single O vacancy near where Al₂O₃ meets the In-terminated (001) face of InP, 5.8 Å into the amorphous Al2O3 from interface 1, the upper cation-terminated (001) face of InP against Al2O3, total charge +1, reaction: H in the O vacancy → the vacancy + H on a nearby anion by HSE06 + transition-state theory with a kT/h prefactor (remark: one path at one site in one model; not checked against measurements) => log10 of the ZPE-corrected forward rate constant in s⁻¹ at 125 °C -15.3, log10 of the ZPE-corrected forward rate constant in s⁻¹ at 400 °C -3.5
hexagonal GaN, Ga vacancy paired with substitutional In on the Ga site (VGa–InGa), charge -2, spin 1/2, about Cs symmetry, nucleus: N with 3 Ga at 1.85 to 1.86 Å, 3.41 Å from the atom with the most spin, mean of 2 alike by r²SCAN on HSE06 geometries => e²Qq/h (¹⁴N) -2.09 MHz, atomic spin population (Voronoi partitioning) 0.058 electrons